Computed values

Q: What does r2SCAN+D3(BJ) give for a 2D sheet of ordered GaSe0.5S0.5 (No. 44) (2-layer stack)?
A: The EA is 3.67 eV.

Q: What does DFT (PBEsol) give for the (100) surface plane of CaInO2Cl (No. 12) (21.6-Å-thick slab)?
A: The EA is 4.33 eV.

Q: What does r2SCAN+rVV10 give for the (10-10) surface plane of Al3As2Sb (No. 186) (10.7-Å-thick slab)?
A: The EA is 3.84 eV.

Task: estimate the hybrid DFT (HSE06) result for the (010) surface plane of AuGaS2 (No. 9) (12.6-Å-thick slab).
Answer: EA 3.73 eV

Q: What does DFT (PBEsol) give for the (100) surface of Sr4SbTe2Cl (I4/mmm) (6.5 Å film)?
A: The EA is 2.58 eV.

Task: estimate the hybrid DFT (HSE06) result for a sheet of P.
Answer: EA 3.87 eV

Q: What does r2SCAN+D3(BJ) give for a 2D sheet of ZnB2C8N8 (No. 164) (2-layer stack)?
A: The EA is 4.88 eV.

Task: estimate the BEEF-vdW result for the (100) surface of Ga5NAs4 (Imm2) (7.7 Å film).
Answer: EA 4.19 eV

Task: estimate the DFT (r2SCAN) result for the (100) surface of CaLa2ThN4 (I4/mmm) (10.2 Å film).
Answer: EA 1.42 eV

Task: estimate the HSE12 result for the (11-20) surface of AlB3N4 (R3m) (4.0 Å film).
Answer: EA 3.85 eV

Q: What does BEEF-vdW give for Sb replacing S (Sb(S)) (site 1 of 2) in a sheet of ZrS2Br2 (8.33% Sb doping) (remark: doubtful)?
A: The EA is 5.32 eV.

Q: What does DFT (PBEsol) give for the (100) surface of HPN2 (P212121) (7.0 Å film)?
A: The EA is 3.84 eV.

Task: estimate the hybrid DFT (HSE06) result for the (100) surface plane of Tl5BiSe4 (No. 12) (8.4-Å-thick slab).
Answer: EA 3.41 eV

Q: What does r2SCAN+SOC give for the (101) surface plane of Sr2SbBr (No. 141) (11.6-Å-thick slab)?
A: The EA is 1.45 eV.

Q: What does rVV10 give for a sheet of InGa3Se3S (Pm) (2 layers) (remark: doubtful)?
A: The EA is 4.55 eV.

Q: What does DFT (r2SCAN) give for the (100) surface of MgTl2SiTe4 (I-42m) (16.7 Å film)?
A: The EA is 4.59 eV.

Q: What does AM05 give for the (001) surface plane of RbReO4 (No. 88) (9.7-Å-thick slab)?
A: The EA is 3.09 eV.

Task: estimate the hybrid DFT (HSE06) result for the (11-20) surface plane of BeZn4S5 (No. 160) (5.6-Å-thick slab).
Answer: EA 3.25 eV

Q: What does DFT (LDA) give for a 2D sheet of SnZnSeTe (No. 186) (1L) (remark: doubtful)?
A: The EA is 4.86 eV.

Q: What does DFT (PBEsol) give for the (11-20) surface plane of In4AlP4Sb (No. 8) (8.4-Å-thick slab)?
A: The EA is 4.01 eV.

Task: estimate the DFT (r2SCAN) result for the (110) surface plane of LaInPo2 (No. 38) (9.7-Å-thick slab).
Answer: EA 3.22 eV

Task: estimate the HISS+SOC result for the (100) surface plane of K2HOBr (No. 11) (19.0-Å-thick slab).
Answer: EA 0.70 eV

Q: What does DFT (PBEsol) give for the (100) surface plane of CaAg2SnS4 (No. 121) (15.3-Å-thick slab)?
A: The EA is 4.37 eV.

Q: What does r2SCAN+D3(BJ)-ATM give for the (11-20) surface plane of LiAuH2 (No. 166) (7.8-Å-thick slab)?
A: The EA is 3.55 eV.

Task: estimate the hybrid DFT (HSE06) result for the (010) surface plane of BeCdHgTe3 (No. 8) (10.9-Å-thick slab).
Answer: EA 3.53 eV

Task: estimate the hybrid DFT (HSE06) result for the (100) surface plane of La2FeAlO6 (No. 87) (5.4-Å-thick slab) (remark: not the ground state).
Answer: EA 2.58 eV

Q: What does vdW-DF-cx give for the (010) surface plane of KTlCdSnTe4 (No. 23) (16.8-Å-thick slab)?
A: The EA is 4.31 eV.

Q: What does DFT (r2SCAN) give for the (010) surface plane of Cd3S2Te (No. 43) (6.4-Å-thick slab)?
A: The EA is 3.81 eV.

Task: estimate the HSEsol result for the (010) surface of Ba2InPbP (P21/m) (9.5 Å film) (remark: doubtful: this k-mesh is coarse for a metal).
Answer: EA 3.11 eV

Q: What does r2SCAN+rVV10 give for a sheet of PbClI (P3m1) (4 layers) (remark: doubtful)?
A: The EA is 3.72 eV.

Task: estimate the HSE12 result for the (100) surface plane of NdSF (No. 129) (5.8-Å-thick slab).
Answer: EA 3.02 eV

Q: What does r2SCAN+rVV10+SOC give for the (001) surface plane of YWN3 (No. 63) (12.0-Å-thick slab)?
A: The EA is 4.87 eV.